Computed values

1. the gas-phase reaction SiH3Br → SiHBr + H2: CCSD(T)//PBE0-D3(BJ) (remark: not checked against measurements) reaction enthalpy at 298 K 192.0 kJ mol⁻¹
2. amorphous In-Ga-Zn oxide (In:Ga:Zn = 5:1:6), In atom (bonded to 6 O at 2.12 to 2.36 Å), defect-free, quenched sample 4: r²SCAN (remark: such values missed their lab check, which had only other elements; a learned potential made the glass; the sign means little, as η is near 1) ¹¹⁵In NMR quadrupolar coupling parameter C_Q 174 MHz, electric field gradient asymmetry parameter 0.99
3. vapor-phase conversion of Zn(C2H5)2 to Zn(CH3CH(CH3)O)(C2H5) by protonolysis with CH3CH(CH3)OH (byproduct C2H6): ωB97X-D3(BJ) change in entropy from reactants to products at 298 K and 1 bar -19.7 J/(mol K), ΔZPE_rxn 0.9 kJ mol⁻¹
4. H-covered Si(001)-2×1 with unrebonded SB steps, reaction BCl3(g) + H* → BCl2* + HCl(g) (exchange with a surface group; the two bonds swap partners) at a surface Si atom at a step's edge, 4.73 nm² cell: ωB97M-V//r2SCAN+rVV10 with a CCSD(T) cluster correction (remark: not checked against measurements) ΔE‡ (from the adsorbed state) 2.21 eV, ΔETS with reactants at infinite separation as reference 1.86 eV, activation energy of the reverse reaction starting from the adsorbed products 1.58 eV, Ea,overall incl. desorption (largest energy increase from any state to a later one) 2.21 eV
5. Br-exchanged hydroxylated wurtzite ZnO(0001) (initially 5.6 bridging OH per nm², 1.8 OH per nm² converted to Br), reaction OH(surface) + 1/2 Br2(g) → Br(surface) + 1/2 O2(g) + 1/2 H2(g), 1.08 nm² supercell: r2SCAN+rVV10 (remark: not checked against measurements; a rebuilt layer, which a real surface needn't reach; the polar slab has an unscreened field) mean reaction energy between zero coverage and this coverage 0.58 eV
6. regular Zn–O bond near the interface between amorphous InGaZn4O7 and amorphous HfO2 on top of it, 0.2 Å into the amorphous HfO2 from interface 1, total charge 0, reaction: among the atoms of Zn-O + H2O, a step that breaks O-Hf and O-H and forms Ga-O, Zn-O, Zn-O, O-Hf and O-H: r²SCAN (remark: one path at one site in one model; a more direct path may be much lower; not checked against measurements) activation energy of the forward reaction 0.75 eV
7. the reaction P2* → 2 P* on Ru/Si-terminated CsCl-type RuSi(110): harmonic transition-state theory on r2SCAN+rVV10//rev-vdW-DF2 (remark: the same calculation in rev-vdW-DF2 missed its lab check on barriers) log10(kf/s⁻¹) at 200 °C 7.1, log10(kf/s⁻¹) at 300 °C 8.0, log10(kf/s⁻¹) at 400 °C 8.7, base-10 logarithm of the per-site reverse rate constant in s⁻¹ at 300 °C and unit coverages 8.9
8. bare Pnma-NiSi(010) (shortest cell edge along b), surface Ni atom (bonded to 4 Si, and to Cl of the adsorbate; 0.2 Å above the adsorbate-free surface's top heavy atom) beside reacted SiH2Cl2 (split into ClH2Si (on Ni and Si) and Cl (on Si)), θ = 0.89 nm⁻²: PBEsol ΔSCF on r2SCAN+rVV10 geometries (remark: its lab check passed, but had no case like this; the thin slab distorts; the surface is metastable, as it has a lower form; other products may be lower) ΔBE(Ni 2p3/2) vs. the substrate peak -0.89 eV
9. AlH(CH3)2 + SiH2I2 → Al(CH3)2I + SiH3I (gas-phase ligand exchange): r2SCAN-D4//ωB97X-D3(BJ) (remark: not checked against measurements) enthalpy of reaction at 298 K -85.4 kJ mol⁻¹
10. uncovered amorphous HfO2 surface, etch step CH2F2(g) → CH2F (on 1 Hf and 1 O) + F (on 1 Hf) (CH2F2 breaking its C-F bond), 1.19 nm² supercell: transition-state theory on ωB97M-V//r2SCAN+rVV10 (remark: not checked against measurements; one patch of a glass that a learned potential made) lg(r/s⁻¹) per free surface site at 250 °C, starting from the gas at a pressure of 1 Torr 2.7, lg(r/s⁻¹) per free surface site at 600 °C, starting from the gas at a pressure of 1 Torr 2.3, log10 of the kinetic constant in s⁻¹ for the adsorbed molecule passing over the barrier at 25 °C -0.8, log10 of the kinetic constant in s⁻¹ for the adsorbed molecule passing over the barrier at 250 °C 4.8, log10 of the kinetic constant in s⁻¹ for the adsorbed molecule passing over the barrier at 600 °C 7.8
11. bare molybdenum(110), dicarbonyl(methylcyclopentadienyl)(nitrosyl)molybdenum adsorbed on a full inhibitor layer of bis(dimethylamino)dimethylsilane (bound by SiMe2(NMe2)2 → SiC6H17N2* + ½ H2; 2.0 per nm²), less one molecule per cell,, surface cell area 1.54 nm²: rev-vdW-DF2//r2SCAN+rVV10 (remark: not checked against measurements; the adsorbed molecule has taken so much charge that it has all but reacted) adsorption energy of the intact molecule, negative when bound -6.00 eV
12. dried amorphous SiO2, with strained, exposed Si and 1.4 free OH per nm², C atom (bonded to H, 2 C and Hf; one of 8 alike) of intact adsorbed Hf(MeCp)2Me(OMe), coverage 0.69 per nm²: PBEsol ΔSCF on r2SCAN+rVV10 geometries (remark: its lab check passed, but had no case like this; one small patch, and a learned potential made the glass; the surface is metastable, as it has a lower form) BE(C 1s) relative to E_vac of the surface prior to adsorption (single-line experimental calibration) 289.79 eV